Formula & Space group & Method & Mean atomic volume [A^3/atom] \\
\hline
ScCoPdSn & P4/nmm & DFT (PBEsol) & 15.7 \\
FeSi & Pm-3m & r2SCAN meta-GGA & 10.1 \\
BaCaPb$_2$Sn$_2$ & R-3m, no. 166 & r2SCAN meta-GGA & 35.4 \\
P$_5$ScTi$_4$ & R-3m, no. 166 & r2SCAN+rVV10 & 16.0 \\
GaSb$_4$Tl$_3$ & P-43m, no. 215 & r2SCAN+rVV10 & 34.5 \\
AuS$_3$Sb & P-1, no. 2 & r2SCAN+rVV10 & 23.0 \\
BaWF8 & P4nc & r2SCAN meta-GGA & 14.2 \\
O$_3$Sr$_5$ & Cmcm, no. 63 & r2SCAN meta-GGA & 27.3 \\
EuPtTe$_5$Ti & P-1, no. 2 & r2SCAN meta-GGA & 31.8 \\
Cd$_2$O$_3$Sr & Cmcm, no. 63 & r2SCAN meta-GGA & 16.8 \\
Cu$_2$Hg$_2$O$_5$Sn & P-1, no. 2 & r2SCAN+rVV10 & 14.5 \\
FeGeScSe$_5$ & R3m, no. 160 & r2SCAN+rVV10 & 22.0 \\
Cu$_2$O$_3$Ru & P-1, no. 2 & r2SCAN meta-GGA & 11.3 \\
CoPd5Pb2Bi2Se4 & Cm & r2SCAN meta-GGA & 22.0 \\
O$_5$PtSe & I-4, no. 82 & r2SCAN+rVV10 & 11.3 \\
CdMn3S4 & P-43m & r2SCAN meta-GGA & 22.4 \\
B$_2$BeO$_4$ & I-4, no. 82 & r2SCAN meta-GGA & 6.9 \\
Fe$_2$MgO$_8$Zn$_4$ & R3m, no. 160 & r2SCAN+U & 11.6 \\
InAl3O6 & Pca21 & r2SCAN meta-GGA & 10.3 \\
AsBa$_2$I & R-3m, no. 166 & r2SCAN meta-GGA & 42.2 \\
SrYGaTe4 & I4/mcm & r2SCAN meta-GGA & 32.2 \\
AuF$_6$Y & C2/c, no. 15 & r2SCAN meta-GGA & 15.6 \\
Co$_2$Ge$_2$PdPt & Amm2, no. 38 & r2SCAN meta-GGA & 13.8 \\
LuZn11 & Pm-3m & r2SCAN meta-GGA & 15.3 \\